Simulation summary

CCSD(T)//ωB97X-D3(BJ) predicts that the ligand redistribution SiH3Br(g) + AlH3(g) → SiH4(g) + AlH2Br(g) (remark: not checked against measurements; its basis overbinds saddles with such heavy atoms, so the barrier is probably too low) has an activation enthalpy ΔH‡ at 298 K for the singlet pathway from isolated reactants of 5.5 kJ/mol. r2SCAN predicts that PtAl2 (platinum dialuminide) in Fm-3m (CaF2-type, under pure shear stress on (111) along [11-2]) (remark: past the first instability in r2SCAN) has a frequency of the softest non-translational phonon mode in a small supercell under 17.5% shear strain (negative values denote imaginary modes) of -0.69 THz, a frequency of the softest non-translational phonon mode in a small supercell under 21% shear strain (negative values denote imaginary modes) of -1.43 THz and a frequency of the softest non-translational phonon mode in a small supercell under 31.5% shear strain (negative values denote imaginary modes) of -2.03 THz. r2SCAN+rVV10 gives the etch step (*N)2(*NH)SiH + HF(g) + HF(g) → (*N)(*NH)SiHF + *NH + HF(g) (HF breaking the Si-N back bond (to *N), with a second HF as the proton's relay) on β-Si3N4(0001) with 6.0 Si-H and 6.0 NH per nm² (1.50 nm² surface cell) an outward dipole difference per cell, μ_final − μ_initial, between the surfaces after and before the step, with any gaseous product desorbed of -0.03 e Å. PBEsol gives wurtzite GaN co-doped with Be (4.17% of cation sites) and Zr (4.17% of cation sites) (stress-free, single Ga44Be2Zr2N48 special quasirandom structure, collective polarization reversal through the hexagonal-BN-like intermediate) (remark: not checked against measurements) an energy barrier for polarization reversal of 407.4 meV per formula unit, an energy difference between the reversed and initial states at fixed dopant positions of -1.3 meV per formula unit and a spontaneous polarization Ps (half the switched charge along c) of 132.5 μC cm⁻². HISS predicts that the (N(C) + O(C)) complex in 4H-carborundum (hexagonal and quasi-cubic C sites, net spin 1 μB at charge 0 and 0 μB at charge -1, metastable configuration at charge -1) (remark: one charge is never the lowest (negative U); such values missed their lab check) has a vertical excitation energy from the defect level to the CBM, initial charge state -1 of 1.16 eV and a vertical luminescence energy for valence-band hole capture, initial defect charge -1 of 2.52 eV. one-shot HSE06 on r2SCAN+rVV10 orbitals and geometries predicts that I41/amd TiO2 (anatase) as a freestanding (101) slab 6 cation layers thick (2×1 in-plane supercell, bare slab, 2 Dy replacing Ti plus 1 O vacancy in a 39 Å² cell, dopants in the topmost cation layer) (remark: not checked against measurements; one-shot gaps come out too wide in this compound; the k-mesh can miss a band edge; 4f levels left out) has an E_vac − E_CBM at the surface near the dopants of 3.01 eV, an electron affinity χ on the far side of the film of 4.24 eV and a computed band gap (counting any surface states) of 4.15 eV. r2SCAN on r2SCAN+rVV10 geometries gives an N atom (in C12H33HfN4; bonded to 2 C and Hf; one of 2 alike) of reacted Hf(NEtMe)4 (turned into C12H33HfN4 (with H from the slab, on Hf and O)) on hydroxylated m-HfO2(-111) termination (per nm²: 2.3 terminal OH, 2.3 μ-OH, 2.3 H2O) (θ = 0.76 nm⁻²) (remark: other products may be lower) an initial-state Bader charge of N (no core hole) of -1.26 e, a Bader charge on core-ionised N, counting the hole's positive charge of -1.19 e and a Bader electrons gained by the adsorbate upon core-hole creation (overestimates the charge transfer) of 0.16. binary-encounter-Bethe (BEB) theory on G0W0 levels//ωB97X-D3(BJ) gives gaseous MoOClBr (name: bromochlorooxomolybdenum) (remark: not checked against measurements) a total electron-impact ionization cross section at the peak of 13.6 Å² and an energy of the electron-impact ionisation cross-section maximum of 71 eV. BEEF-vdW on rev-vdW-DF2 geometries gives an ordered monolayer of the carboxylic acid C13H23F3O2 (R-COOH → RCOO* + H*, R = 12,12,12-trifluorododecyl, H* on a surface anion) on unpassivated (110) face of rutile-structured TiO2 (Γ = 3.49 molecules nm⁻², 2/cell) (remark: this kind of calculation missed its lab check; sensitive to the slab's thickness; such changes were mostly too negative) a surface-dipole contribution to the work function change on coating (vacuum-level step, no band bending) of -0.52 eV. LC-ωPBE-D3(BJ)/SMD//B3LYP-D4 predicts that the aqueous cleavage of the Ge-Ge bond of GeH3-GeH3 (a cluster model of germanium) by F⁻ with NH4⁺ (3 further explicit waters, etchant at 1 mol/L, its parts already together, direct path with no adduct) (remark: this method missed its lab check; no saddle was found, so a constrained structure stands in for it) has a ΔG‡ of the first step (concerted Ge–F formation and Ge–Ge cleavage) measured from the separated reactants at 25 °C of 156.9 kJ/mol and a G(TS2) − ΣG(isolated reactants) for the Ge–O bond-forming step at 25 °C of 156.6 kJ/mol. r2SCAN ΔSCF on r2SCAN+rVV10 geometries gives a C atom (in C8H13Pt; bonded to H and 2 C, and to 3 Ta of the surface) of reacted Pt(MeCp)Me3 (split into C8H13Pt (on Ta) and CH3 (on Ta)) on bare Ta(110) slab (θ = 0.81 nm⁻²) (remark: its lab check passed, but had no case like this; other products may be lower) a C 1s core-level binding energy (CLBE, Fermi-level reference, aligned to one measured peak) of 284.14 eV. rev-vdW-DF2//r2SCAN+rVV10 predicts that aniline adsorbed on hydroxylated α-Al2O3(0001), with 5.1 terminal OH and 5.1 bridging OH per nm² (molecular adsorbate, areal density 0.73 nm⁻²) (remark: not checked against measurements; at best metastable, as a reacted form is lower in r2SCAN+rVV10; a bond of the surface opens) has an adsorbate binding energy Eb (more negative = stronger binding) of -1.04 eV. r2SCAN gives an In atom (neighbours O at 2.03, 2.03, 2.16, 2.21 and 2.30 Å; nearest metal In at 3.11 Å; 2.54 Å from the defect) at interstitial H (charge +1; as a hydroxyl; nearest metals In at 2.5 Å, In at 2.6 Å, In at 2.7 Å, In at 2.8 Å and Zn at 2.9 Å) in amorphous In-Zn-O with In:Zn = 5:1 (remark: not checked against measurements; a learned potential made the glass; without the cell's charged background, about 0.2 eV higher per unit of positive charge; with the core hole its sign may differ) an initial-state ΔBE(In 1s) vs. the In mean in the defect-free film of 0.36 eV and an In 1s BE shift (initial state only, same atom, defective minus pristine) of 0.34 eV. HSE06 gives the (C(As) + V(As)) complex in zinc-blende gallium monoarsenide in F-43m (M_tot = 0 μ_B at q = +2, M_tot = 1 μ_B at q = +1) (remark: one charge is never the lowest (negative U); such values missed their lab check) a lattice relaxation energy in charge state +2, starting from the relaxed structure of charge state +1 of 0.56 eV, a Huang–Rhys factor in charge state +2, starting from the geometry of charge state +1 of 44, a 1D effective phonon energy ħΩ, charge +2, +2/+1 CCD of 13 meV, a lattice relaxation energy in charge state +1, starting from the relaxed structure of charge state +2 of 0.35 eV, a Huang–Rhys factor in charge state +1, starting from the geometry of charge state +2 of 30 and a 1D effective phonon energy ħΩ, charge +1, +2/+1 CCD of 11 meV. r2SCAN predicts that one extra Pt atom in ZrC (zirconium(IV) carbide) in Fm-3m (in a C site, the original C pushed off it) has a net Bader charge of platinum of -1.26 e, a μ(Pt) of 0 μ_B, a trace of the relaxation volume tensor of 23.6 Å3, a minimum Pt-C distance of 2.19 Å and a minimum Pt-Zr distance of 2.57 Å. r2SCAN on r2SCAN+rVV10 geometries gives a C atom (in C3H7AlO; bonded to H, O and 2 C) of the adsorbed product of the step O-H* + O-AlMe(OiPr)* → (O)2Al(OiPr)* + CH4 (earlier: AlMe2(OiPr) monomer binds at O-H and loses Me as CH4) on hydroxyl-terminated hexagonal La2O3(0001) with a surface OH density of 10.0 nm⁻² (θ = 0.83 nm⁻²) (remark: one of several forms of this termination; the surface is metastable, as it has a lower form; the product may have lower forms; a little less sure, as it converged slowly) a Bader charge on core-ionised C, counting the hole's positive charge of -0.51 e and a Bader electrons gained by the adsorbate upon core-hole creation (overestimates the charge transfer) of 0.11.